formula & space group & system & method & remark & result \\
\hline
MoZr2TiSi8 & Amm2, orthorhombic & under +1.2% shear between [100] and [001] & MACE-MPA-0 (machine-learned potential) & - & strain energy 0.664 meV per atom; shear stress 1.145 GPa \\
ordered Sn0.5Ge0.5O2 & I-4m2, tetragonal & uniaxial [001] strain of +1.2% & PET-OMAD-S (machine-learned potential) & - & strain energy 0.795 meV per atom; uniaxial stress (tension positive) 1.751 GPa \\
LaCo3B4O12 & R32, rhombohedral & +1% (0001) biaxial strain & SevenNet-l3i5 (machine-learned potential) & - & strain energy 1.575 meV per atom; mean in-plane stress (negative in compression) 2.429 GPa \\
Zr3TiO8 & Amm2 & -1.5% uniaxial strain along [100] & rigid-ion Morse (force field) & doubtful & strain energy 2.024 meV per atom; uniaxial stress (tension positive) -4.034 GPa \\
ScPb2SbO6 & Imm2, orthorhombic & -1.6% (100) biaxial strain & PET-MAD-S 1.6 (machine-learned potential) & - & strain energy 5.326 meV per atom; mean in-plane stress (negative in compression) -4.064 GPa \\
Li2SrNb2O7 & I4/mmm, tetragonal & +1% (001) biaxial strain & PBE & - & strain energy 2.312 meV per atom; mean in-plane stress (negative in compression) 2.997 GPa \\
h-scandium nitride & - & uniaxially strained by -3% along [0001], zero transverse strain & revPBE+D3(BJ)-ATM & - & strain energy 15.48 meV per atom; uniaxial stress (tension positive) -13.35 GPa \\
SnCdO2 & Cm, monoclinic & -1.5% (010) biaxial strain & rev-vdW-DF2 & - & strain energy 2.226 meV per atom; mean in-plane stress (negative in compression) -1.478 GPa \\
InGaS3 & R-3 & -0.75% uniaxial strain along [0001] & MACE-MPA-0 (machine-learned potential) & - & strain energy 0.366 meV per atom; uniaxial stress (tension positive) -0.756 GPa \\
La3Ti2N3O4 & I-4m2, tetragonal & uniaxially strained by +2% along [110], zero transverse strain & MACE-MPA-0 (machine-learned potential) & - & strain energy 4.729 meV per atom; uniaxial stress (tension positive) 5.512 GPa \\
LaYO3 (lanthanum yttrium oxide) & C2/m, monoclinic & -1% (001) biaxial strain & SevenNet-0 (machine-learned potential) & - & strain energy 2.281 meV per atom; mean in-plane stress (negative in compression) -2.398 GPa \\
β-SnS & Cmcm & +1.6% uniaxial strain along [001] & rev-vdW-DF2 & - & strain energy 1.172 meV per atom; uniaxial stress (tension positive) 1.013 GPa \\
Ti10CuSn6 & P-31m, trigonal & under +1.5% shear between [1-100] and [11-20] & PET-OMAD-S (machine-learned potential) & - & strain energy 0.708 meV per atom; shear stress 0.839 GPa \\
NbMo3N4 & C2/m, monoclinic & -0.5% (010) biaxial strain & PET-MAD-S 1.6 (machine-learned potential) & - & strain energy 0.835 meV per atom; mean in-plane stress (negative in compression) -2.628 GPa \\
Pb3STe2 & I4/mmm & -1.6% biaxial strain in the (001) plane & PBE & - & strain energy 6.266 meV per atom; mean in-plane stress (negative in compression) -1.969 GPa \\
CoCu2 & I4/mmm, tetragonal & +1% (110) biaxial strain & MEAM (force field) & - & strain energy 1.462 meV per atom; mean in-plane stress (negative in compression) 1.916 GPa \\
In6As5Sb & P3m1, trigonal & -1.5% (11-20) biaxial strain & LDA & - & strain energy 4.120 meV per atom; mean in-plane stress (negative in compression) -1.611 GPa \\
trigonal tellurium & P3_221, trigonal & uniaxial [0001] strain of +1.2% & PBE+D3(BJ) & - & strain energy 0.784 meV per atom; uniaxial stress (tension positive) 0.665 GPa \\
In2Al2PBi3 & Pmm2, orthorhombic & +2.4% (010) biaxial strain & PBEsol & - & strain energy 8.601 meV per atom; mean in-plane stress (negative in compression) 1.822 GPa \\
layered α-lithium aluminate & - & +2.4% (0001) biaxial strain & rigid-ion Morse (force field) & - & strain energy 14.05 meV per atom; mean in-plane stress (negative in compression) 11.34 GPa \\
InGaAlP3 & Cm, monoclinic & +1.6% (100) biaxial strain & MACE-MPA-0 (machine-learned potential) & - & strain energy 5.676 meV per atom; mean in-plane stress (negative in compression) 2.474 GPa \\
Ta3Ti2V2C7 & R-3m, rhombohedral & -0.75% (11-20) biaxial strain & PET-MAD-S 1.6 (machine-learned potential) & - & strain energy 1.735 meV per atom; mean in-plane stress (negative in compression) -3.672 GPa \\
rock-salt titanium nitride & - & uniaxial [111] strain of +0.75% & MEAM (force field) & - & strain energy 0.767 meV per atom; uniaxial stress (tension positive) 3.432 GPa \\
NaLuS2 & R-3m & +4.5% uniaxial strain along [1-100], other dimensions held & PBE & - & strain energy 15.22 meV per atom; uniaxial stress (tension positive) 4.640 GPa \\
ordered Sr0.5Ca0.5TiO3 & I-42m, tetragonal & +1.6% (001) biaxial strain, out-of-plane dimension fixed & MACE-MPA-0 (machine-learned potential) & - & strain energy 6.925 meV per atom; mean in-plane stress (negative in compression) 5.629 GPa \\
CoRuNi2Ge4 & Pm & -2.4% uniaxial strain along [010] & SevenNet-0 (machine-learned potential) & doubtful: it relaxed to a cell whose proportions differ from the given one's by over 8% & strain energy 0.360 meV per atom; uniaxial stress (tension positive) -0.345 GPa \\
YAlO3 & Pnma & +2% uniaxial strain along [001], other dimensions held & PET-OMat-S (machine-learned potential) & - & strain energy 4.535 meV per atom; uniaxial stress (tension positive) 6.864 GPa \\
Ta5MoC6 & C2/m, monoclinic & under +3.6% shear between [010] and [001] & SevenNet-0 (machine-learned potential) & - & strain energy 5.070 meV per atom; shear stress 4.088 GPa \\
Sn2Si2Ge3C & Cm, monoclinic & +3% (100) biaxial strain, out-of-plane dimension fixed & PET-OMat-S (machine-learned potential) & - & strain energy 17.29 meV per atom; mean in-plane stress (negative in compression) 3.893 GPa \\
BaYCu2O5 & P4/mmm, tetragonal & -1.5% (001) biaxial strain & PET-OMAD-S (machine-learned potential) & - & strain energy 5.906 meV per atom; mean in-plane stress (negative in compression) -5.277 GPa \\
Au3Cu & Pm-3m, cubic & uniaxial [001] strain of +1% & EAM (force field) & - & strain energy 0.306 meV per atom; uniaxial stress (tension positive) 0.634 GPa \\
Cs2CdPbBr6 & P4/mmm, tetragonal & +3% (100) biaxial strain, out-of-plane dimension fixed & PET-MAD-S 1.6 (machine-learned potential) & - & strain energy 11.01 meV per atom; mean in-plane stress (negative in compression) 1.420 GPa \\